First-principles data

crystal, symmetry, system, expt., method, result
KO4Cl, I-42m, -, "KO4Cl (Pnma): formation enthalpy -432.8 kJ/mol, or -0.7476 eV/atom (298.15 K)", HSE06, heat of formation -0.7 eV atom⁻¹
InAl₃N₃As, "P3m1, #156", -, -, PBEsol, heat of formation -0.6 eV atom⁻¹
HfSi5C6, R3, -1.5% biaxial strain in the (0001) plane, -, r2SCAN, mean atomic volume 11 A^3/atom
Na₂HOCl, "P2₁/m, #11", -, -, mTASK, electron band mass 0.52 m₀